Simulation summary

With HSE06 hybrid DFT, we obtain for Mg₃Zn₃S₂Se₂Te₂ [P1, No. 1] (remark: doubtful: it includes the strain energy of another functional's geometry) an energy of mixing from Zn3SSeTe and Mg3SSeTe in the Cm structure of 17.39 meV/atom.